1. tetragonal P42/nmc HfO2 with Si substituting 6.25% of the cations, epitaxially strained to the (111) plane of the polar phase at +2% biaxial strain, in its own lowest-energy orientation, single Hf30Si2O64 SQS: DFT-r2SCAN (remark: not checked against measurements; the tetragonal cell is distorted, and is tetragonal only on average) shortest edge of the pseudocubic cell 5.034 Å, middle edge of the pseudocubic cell 5.128 Å, longest edge of the pseudocubic cell 5.217 Å
2. the gas-phase dissociation SiCl2(NH3) → SiCl2 + NH3: PBE0-D3(BJ)//ωB97X-D3(BJ) (remark: not checked against measurements) bond dissociation energy at 0 K 0.94 eV
3. POCl2⁻ formation by electron attachment to gas-phase POCl3 with loss of a neutral chlorine atom: PBE0-D3(BJ)//ωB97X-D3(BJ) (remark: not checked against measurements) thermochemical threshold energy at 0 K 0.12 eV
4. aqueous conversion of [FeF4(H2O)2]⁻ (octahedral, sextet) to [FeF4]⁻ (tetrahedral, sextet), mass-balanced with liquid-phase water: ωB97M-V/SMD//B3LYP-D4 with no outer waters (remark: not checked against measurements) standard Gibbs energy change at 25 °C -1.9 kJ/mol
5. a-InZnO (In:Zn = 1:5), Zn atom (neighbours O at 1.97, 1.97, 1.99 and 2.02 Å; nearest metal Zn at 2.89 Å; 3.48 Å from the defect) at an O vacancy (charge +2; the missing O was bonded to 4 Zn; nearest metals Zn at 1.9 Å, Zn at 2.0 Å, Zn at 2.1 Å, Zn at 2.5 Å and Zn at 2.9 Å): HSE06 on r2SCAN geometries (remark: such values missed their lab check; a learned potential made the glass) quadrupole coupling C_Q of ⁶⁷Zn -13.9 MHz, field-gradient asymmetry η 0.76
6. cyclo[C(C(C)(CH3))CCC(CH2)CHCH]* → cyclo[C(C(C)(CH3))CCC(CH)CHCH]* + H* on Ru(0001): rev-vdW-DF2 C-H distance in the transition state (breaking bond) 1.70 Å, magnitude of the transition state's imaginary frequency (rigid slab) 840 cm-1, net Bader charge on the adsorbate in the transition state -1.27 e, zero-point correction to the forward barrier -0.17 eV
7. InAs (F-43m) with Ga on 6.25% of the In sites (1.1×10²¹ cm⁻³), periodic array of neutral dopants, at the undoped r2SCAN+rVV10 lattice: DFT-r2SCAN (remark: not checked against measurements) mean linear lattice strain if the cell were freed -0.441 %, linear lattice strain per dopant density -3.97 Å³, calculated change in the band gap from the dopants' lattice strain alone 0.073 eV
8. Ca + Cr system (two neutral atoms in free space), zero of energy at infinitely separated atoms, lowest electronic state obtained: scalar-relativistic r2SCAN (remark: not checked against measurements) interaction energy (0.2 Å apart) 9153.7 eV, interaction energy (0.25 Å apart) 5728.5 eV, interaction energy (0.3 Å apart) 3739.3 eV, interaction energy (0.35 Å apart) 2515.3 eV, interaction energy (0.4 Å apart) 1748.3 eV, interaction energy (0.45 Å apart) 1259.5 eV
9. reaction 14 Mo(s) + Mo(CO)6(g) → 6 Mo2C(s) + 3 MoO2(s): rev-vdW-DF2 (remark: this method missed its lab check, putting depositions too far uphill) electronic reaction energy -12.88 eV, reaction free energy with each gas at 1 bar (200 °C) -11.18 eV, reaction free energy with each gas at 1 bar (300 °C) -10.78 eV, reaction free energy with each gas at 1 bar (400 °C) -10.40 eV
10. a Ga vacancy with added 3 H near the interface of amorphous SiO2 on amorphous InGaZnO4 (model 2), 2.4 Å into the amorphous InGaZnO4 from interface 1: HISS (remark: one site in one model; shallow levels aren't counted; includes a wider rearrangement of the stack) stable charge with the Fermi level at the VBM of amorphous InGaZnO4 4 e, stable charge with the Fermi level at the CBM of amorphous InGaZnO4 0.00 e
11. amorphous HfO2 film surface with an areal OH density of 6.7/nm², reaction Hf(NEtMe)4 → HfC12H32N4(H)* (in which the surface's O-H bond parts, with what it took from the surface in brackets; Hf(NEtMe)4 = tetrakis(ethylmethylamido)hafnium) at a full inhibitor layer of (dimethylamino)trimethylsilane (bound by SiMe3(NMe2) + H* → SiC3H9* + C2H7N; 2.5 per nm²), simulation cell cross-section 1.19 nm²: rev-vdW-DF2//r2SCAN+rVV10 (remark: not checked against measurements; an unconfirmed saddle; one patch of a glass that a learned potential made) transition-state energy (relative to the separated reactants) -0.08 eV, activation barrier (from the adsorbed state) 0.73 eV, shift of the transition-state energy by the inhibitor (inhibited less uninhibited surface, each at its best site) 1.15 eV
12. 2H-molybdenum diselenide, Y incorporated on the Mo sublattice (Y_{Mo}): r2SCAN+rVV10 with HSE06 band edges (remark: a charge may not be stable; less sure for a partly filled d or f shell; this method missed its lab check) transition level above valence band (-2/-3) 1.27 eV, transition level below conduction band (-2/-3) 0.13 eV
13. transition state of the gas-phase reaction MoO2Br2 + Si(OCH3)(OSiH3)3 → MoO2(OSi(OSiH3)3)Br + CH3Br, singlet path; second reactant: a molecular model of a methoxy group; surface modeled: silica: ωB97X-D3(BJ) magnitude of the imaginary frequency 577 cm-1, total Hirshfeld charge on the first reactant's atoms -0.13 e
14. gaseous ClCN⁺, doublet, cation of: cyanogen chloride: ωB97X-D3(BJ) Hirshfeld charge on the Cl atom 0.56 e, Hirshfeld charge on the C atom 0.30 e, Hirshfeld charge on the N atom 0.14 e, Hirshfeld spin population on the Cl atom 0.30, Hirshfeld spin population on the C atom 0.14, Hirshfeld spin population on the N atom 0.56
15. O2 adsorbed on hydroxylated β-Ga2O3(010), with 5.8 terminal OH and 5.8 bridging OH per nm², coverage 0.73 per nm², intact: r2SCAN+rVV10 deformation energy of the surface 0.00 eV, deformation energy of the adsorbate 0.00 eV, interaction energy of the deformed adsorbate and surface -0.22 eV, nonlocal dispersion term of the adsorption energy -0.13 eV, zero-point energy change on adsorption 0.02 eV, highest harmonic wavenumber of the adsorbate 1611 cm-1
16. Ag in Fm-3m, jump of one solute Ta atom into a neighboring Ag vacancy, 2.9 Å jump with fractional vector 0, 0.5, 0.5: PBEsol + a wind-force scattering model (remark: the same calculation in r2SCAN missed its lab check; not relaxed in its magnetic state) electron-wind coefficient K, the wind's effective charge times the resistivity (negative if pushed along the electron flow) (current along the jump) -979 μΩ cm
17. Al-terminated Al3Ta(110) slab with H substituted at one Al site 5.3 Å below the surface, H sits at the side of the vacancy, whose formation is included: BEEF-vdW on rescaled rev-vdW-DF2 geometries (remark: the same calculation in rev-vdW-DF2 missed its lab check on pure metals) substitution energy (H taken from gaseous ½ H2, Al returned to solid Al) 2.55 eV
18. H-terminated Si(111) (one H per top-layer Si atom), reacted F2 (split into 2 × F (on Si)), coverage 0.87 × 10¹⁴ cm⁻²: r2SCAN on r2SCAN+rVV10 geometries (remark: other products may be lower) shift of the vacuum level by the adsorbate (relative to the adsorbate-free surface) 0.33 eV
19. NiAl in Pm-3m, Zn migration by the vacancy mechanism, on Al's site, paired with a vacancy of Al: RPBE on r2SCAN geometries (remark: the same calculation in r2SCAN missed its lab check; an upper bound) activation energy of diffusion at a fixed vacancy concentration 1.72 eV
20. SiCl2F2* → SiClF2* + Cl* on the Si-terminated NbSi2(10-12) surface: optB88-vdW//rev-vdW-DF2 (remark: the same calculation in rev-vdW-DF2 missed its lab check) activation barrier from the adsorbed reactant 0.45 eV, energy of the transition state relative to the gas-phase reactant 0.03 eV
21. aluminum nitride (AlN) in P63mc, hexagonal, ordered alloy formed by replacing 1 out of every 4 Al atoms with Ga, hexagonal wurtzite, P3m1-symmetric Al3GaN4 cell with no net charge, containing pure Ga (0001) atomic layers, stretched along [0001], free of lateral and shear stress: DFT-PBEsol true tensile stress (at 15% tensile strain) 38.9 GPa, true tensile stress (at 17.5% tensile strain) 38.2 GPa, true tensile stress (at 20% tensile strain) 31.3 GPa
22. Y + Cd system (two neutral atoms in free space), screened-to-unscreened ratio of the internuclear potential, for the lowest state found: scalar-relativistic r2SCAN (remark: not checked against measurements) screening function (2.2 Å apart) 0.000181, screening function (2.4 Å apart) 7.63e-05, screening function (2.6 Å apart) 2.01e-05, screening function (2.8 Å apart) -9.32e-06, screening function (3 Å apart) -2.95e-05
23. amorphous 3:1:2 indium-gallium-zinc oxide, O atom (bonded to 3 In; 3.93 Å from the defect) at an O vacancy holding one H (charge -1; as H on metal; the missing O was bonded to 4 In; nearest metals In at 1.9 Å, In at 2.0 Å, In at 2.3 Å, In at 2.3 Å and Ga at 3.5 Å): HSE06 on r2SCAN geometries (remark: such values missed their lab check; a learned potential made the glass; metals trap two of the electrons, and in HSE06 such forms are almost never as stable as charge +1) quadrupole coupling C_Q of ¹⁷O 5.66 MHz
24. an isolated pair of neutral Al and Ge atoms, lowest electronic state found, classical scattering by the repulsive part of the potential, by centre-of-mass energy: scalar-relativistic LDA (remark: not checked against measurements) momentum-transfer cross section (at 100 eV) 3.06 Å², momentum-transfer cross section (at 300 eV) 1.79 Å², momentum-transfer cross section (at 1000 eV) 0.900 Å², momentum-transfer cross section (at 3000 eV) 0.414 Å²
25. amorphous 1:1:4 indium-gallium-zinc oxide, O atom (bonded to 1 In, 1 Ga and 2 Zn; 3.00 Å from the defect) at an O vacancy holding one H (charge +1; as H on metal; the missing O was bonded to 1 In and 3 Zn; nearest metals Zn at 1.7 Å, Zn at 1.9 Å, In at 2.2 Å, Zn at 2.5 Å and Ga at 3.6 Å): DFT-r2SCAN (remark: such values missed their lab check; a learned potential made the glass) quadrupole coupling C_Q of ¹⁷O 2.73 MHz, field-gradient asymmetry η 0.79
26. a-InZnO (In:Zn = 1:1), In atom (neighbours O at 2.08, 2.15, 2.16 and 2.19 Å; H at 1.85 Å; nearest metal Zn at 2.97 Å; 1.85 Å from the defect) at an O vacancy holding two H (charge +2; as one H on metal and a hydroxyl; the missing O was bonded to 2 In and 1 Zn; nearest metals Zn at 1.9 Å, In at 2.0 Å, In at 2.3 Å, In at 3.2 Å and In at 3.4 Å): r2SCAN ΔSCF (remark: not checked against measurements; a learned potential made the glass; without the cell's charged background, about 0.2 eV higher per unit of positive charge) core-level In 3d binding-energy shift (relative to its element's mean in the defect-free film) 0.48 eV
27. regular O atom near the a-Al2O3/a-In3GaZn2O8 interface, 6.8 Å into the amorphous In3GaZn2O8 from interface 1, total charge +1, reaction: O-H → H on another O, sought towards the channel's middle: DFT-HSE06 (remark: one path at one site in one model; the products have a lower arrangement; not checked against measurements) reverse barrier 0.14 eV
28. H-terminated Si0.5Ge0.5(100)-(2×1) (one H per dimer atom) after addition of 2.4 HF per nm², recoil ejection of GeH2 from the surface, kick along the outward normal to the group GeH2 as a whole, which has 1 Ge-Si and 1 Ge-Ge bonds to the surface and whose Ge lies 2.98 Å below the highest atom, 1.22 nm² cell at 0 K: r2SCAN molecular dynamics (remark: not checked against measurements) outward kinetic energy left to the GeH2 once it has escaped (estimated after a recoil of 5.64 eV) 0.05 eV, outward kinetic energy left to the GeH2 once it has escaped (estimated after a recoil of 5.95 eV) 0.40 eV, outward kinetic energy left to the GeH2 once it has escaped (estimated after a recoil of 6.484 eV) 0.91 eV
29. gaseous GeFCl⁻, doublet, anion of: chlorofluorogermylene: ωB97X-D3(BJ) zero-point energy 0.063 eV
30. interstitial C at the asymmetric 33.6° grain boundary (-2 -13 5)/(-3 -3 2) (Σ33) in bcc Mo, site ranked 8 of 76 from the most stable by a learned potential, 0.72 solute atoms per nm²: DFT-PBEsol (remark: not checked against measurements) segregation energy from its most stable site in bulk Mo (negative if bound) -1.81 eV
31. cubic STO in Pm-3m, cubic, Cu interstitial defect (Cu_{i}): DD-RSH-CAM (remark: a further charge may be stable; a lower state may be missing; this method missed its lab check) highest stable charge 3 e, lowest stable charge 0.00 e
32. bare (-111) surface of the monoclinic polymorph of ZrO2, ordered monolayer of the sulfonic acid C8H18O3S (R-SO3H → RSO3* + H*, R = octyl, H* on a surface anion), 4.51 molecules/nm², 2 per cell: r2SCAN+rVV10 on rev-vdW-DF2 geometries (remark: not checked against measurements) reaction energy per molecule (from the uncoated surface and the gas, negative if favourable) -3.06 eV